Simulation summary

compound, space group, system, functional, energy of formation [eV]
tetragonal Mg₂AgGa₈, P4/mmm, "neutral antisite Ga on the Mg sublattice, vs. pure elements, 33 atoms/cell", GGA-PBEsol, 0.5